Compound; Space group; System; Theory; Remark; Result; expt.
CdS; Pmmn; (010) surface, 6.4 Å film; DFT (PBEsol); -; VBM depth below vacuum 5.93 eV; CdS (P63mc): ionisation energy = 7.21 eV
PbBrI; R-3m; Te substituting for I, 1 in 8; rVV10; -; "total spin magnetic moment of the cell 0.979 μ_B; largest local magnetic moment (spin contribution) 0.345 μ_B"; -
chalcopyrite MgSiP2; I-42d; Rh substituting for Mg, 1 in 16; DD-r²SCANH; -; "total spin magnetic moment of the cell 1 μ_B; largest local magnetic moment (spin contribution) 0.513 μ_B"; -
PbBi2Po4; R-3m; sheet, 2 layers; hybrid DFT (HSE06); -; calculated band gap Eg 0.52 eV; -
Sc4PdNi3; R-3m; (10-10) facet, 3.9 Å film; DFT (PBEsol); -; specific surface energy 1.61 J m⁻²; -
AgCuSnTe3; P21/m; -; DFT (PBEsol); -; B0 54 GPa; -
PbSe2; Pa-3; (110) facet, 5.1 Å film; hybrid DFT (HSE06); -; calculated band gap Eg 1.82 eV; -
TaV2W3; P4/mmm; (110) facet, 8.8 Å film; hybrid DFT (HSE06); doubtful: it includes the strain energy of another functional's geometry; specific surface energy 3.17 J m⁻²; -
TiBi2; Fddd; -; OFR2; -; calculated band gap Eg 0.00 eV; -
Fe11Si; C2/m; osmium at the iron position (site 1 of 5), 1 in 33; DFT (r2SCAN); -; substitution energy 0.59 eV; -
AgIn2AsSe2; I-4m2; (100) surface, 10.7 Å film; GAM; -; WF 4.72 eV; -
Fe5WSi4; -; slab model of the (110) surface, about 8 Å thick (on the ordered crystal's own axes), with Co for the outermost Fe; DFT (r2SCAN); -; WF 4.87 eV; -
Ba5TaN4F2; Amm2; neutral vacancy on the barium sublattice (4-fold site), 36-atom cell, from the pure elements; DFT (r2SCAN); -; formation energy E_f 0.85 eV; -
NiMoF6; R-3; neutral Mo-on-Ni antisite, 32-atom cell, from the pure elements; r²SCAN+rVV10; -; formation energy E_f -0.15 eV; -
SrRuGa; -; slab model of the (101) surface, about 8 Å thick (on the ordered crystal's own axes); DFT-LDA; -; calculated band gap Eg 0.00 eV; -
CaRhCoP2; I-4m2; (100) facet, 5.8 Å film; optPBE-vdW; -; WF 4.33 eV; -
YHf2Zn6; P6/mmm; neutral zinc antisite on the hafnium site, 27-atom cell; DFT (r2SCAN); -; "average outward breathing displacement of the defect's nearest neighbours 0.004 angstrom; maximum host-atom displacement Δr_max 0.044 angstrom"; -
Sc3SiSe; P21/m; (100) facet, 14.9 Å film; hybrid DFT (HSE06); -; DOS near EF (about ±0.2 eV) 0.481 states/eV per atom; -
LiSr4Fe3O12; Im-3m; neutral oxygen self-interstitial, 40-atom cell; HSE12s; -; largest local magnetic moment (spin contribution) 3.446 μ_B; -
In7As4Sb3; R3; tin at the arsenic position (site 2 of 2), 1 in 8; DFT (PBEsol); -; calculated E_LUMO − E_HOMO 0.000 eV; -
VMn3Te8; R-3m; 2D slab, 1 layer; rVV10; -; "DOS near EF (about ±0.2 eV) 0.551 states/eV per atom; spin polarization ratio near the Fermi energy 35.31 %; largest local magnetic moment (spin contribution) 3.046 μ_B"; -
CaAsSe3; P1; -; MS-PBEl; -; "calculated largest spacing between adjacent energy levels near the Fermi level 1.363 eV; calculated E_LUMO − E_HOMO 1.363 eV"; -
Sc3Hf2ZrIr6; Cmmm; -; TPSS; doubtful: it includes the strain energy of another functional's geometry; excess enthalpy over a mechanical mixture of P4/mmm ScHfIr2 and P4/mmm ScZrIr2 1.679 meV atom⁻¹; -
Zr3SnTe8; P63mc; -; rMS-RPBEl; -; DOS near EF (about ±0.4 eV) 0.369 states/eV per atom; -
RuTlOCl4; -; selenium at the chlorine position in a sheet, 1 in 16; hybrid DFT (HSE06); -; DOS near EF (about ±0.4 eV) 0.228 states/eV per atom; -
hexagonal GaS; -; iron at the gallium position, 1 in 16; PET-OMat-S (machine-learned potential); doubtful: it includes the strain energy of another functional's geometry; substitution energy 1.70 eV; -
Ta3AsP2; P-6m2; (11-20) facet, 6.6 Å film; HISS; -; calculated band gap Eg 0.28 eV; -
Zr2NiZn3; -; (10-10) film, about 9 Å thick (on the ordered crystal's own axes); DFT (PBEsol); -; WF 3.76 eV; -
ordered In0.5Al0.5O; R-3m; neutral oxygen self-interstitial, 28-atom cell; HSE12s; -; "calculated largest spacing between adjacent energy levels near the Fermi level 1.428 eV; calculated E_LUMO − E_HOMO 1.428 eV"; -
ThAu2Si2; I4/mmm; (100) facet, 4.3 Å film; PET-OMat-S (machine-learned potential); -; specific surface energy 1.09 J m⁻²; -
Ca3ZnCd3; Imm2; -; DFT (r2SCAN); -; "DOS near EF (about ±0.4 eV) 0.614 states/eV per atom; arithmetic mean of the Voigt and Reuss shear moduli 17.53 GPa; isotropic Young's modulus in the Voigt–Reuss–Hill (VRH) scheme 45.06 GPa; excess enthalpy over a mechanical mixture of Immm Ca3Zn4 and Immm Ca3Cd4 2.478 meV atom⁻¹; ν (Hill average) 0.285; longitudinal sound velocity vl (polycrystalline) 3.567 km s⁻¹"; -
Zn2OS; I-42d; (110) facet, 7.0 Å film; r²SCAN+rVV10; -; VBM depth below vacuum 6.20 eV; -